wurtzite aluminum nitride, Zn_Al–S_N pair, charge +1, spin 1/2, about Cs symmetry, nucleus: Al with 4 N at 1.87 to 1.91 Å, 1.91 Å from the atom with the most spin, mean of 2 alike | HSE06 hybrid DFT (remark: the isotropic part lacks core polarization) | isotropic ²⁷Al HFCC: -24.7 MHz | ²⁷Al dipolar hyperfine coupling b (A_∥ = a_iso + 2b): 1.15 MHz
sapphire (aluminium oxide), Y_Al–N_O pair, charge 0, spin 1/2, about C1 symmetry, nucleus: Al with 5 O at 1.83 to 1.99 Å and 1 N at 1.92 Å, 1.92 Å from the atom with the most spin | DD-PBE0 on HSE06 geometries (remark: the isotropic part lacks core polarization) | isotropic ²⁷Al HFCC: -26.6 MHz | ²⁷Al dipolar hyperfine coupling b (A_∥ = a_iso + 2b): 1.37 MHz